{"compound": "SiSTe", "space_group": "R-3m", "system": "+0.75% biaxial strain in the (0001) plane", "method": "rVV10", "remark": "without LO-TO splitting", "maximum zone-center phonon frequency (no LO-TO splitting) [1/cm]": 389}
{"compound": "MnAgZnIn", "space_group": "P4mm", "method": "r2SCAN", "calculated bandgap energy [eV]": 0.00}
{"compound": "SnSSe", "space_group": "I212121", "method": "PET-OMAD-S (machine-learned potential)", "volume per atom [Å^3/atom]": 28.8}
{"compound": "BaCaLi2P2", "space_group": "P-3m1", "method": "PBEsol", "remark": "without LO-TO splitting", "maximum zone-center phonon frequency (no LO-TO splitting) [1/cm]": 416}